NpCd2CsBr8 [P-3]
functional: r2SCAN+rVV10
nearest-neighbour Cd–Br distance: 2.52 angstrom
nearest-neighbour Np–Br distance: 2.89 angstrom
nearest-neighbour Cs–Br distance: 3.99 angstrom

Sr6Sn2NSe [Fm-3m]
functional: r2SCAN+rVV10
stiffness coefficient c11: 82.5 GPa
stiffness coefficient c12: 18.3 GPa
stiffness coefficient c44: 20.3 GPa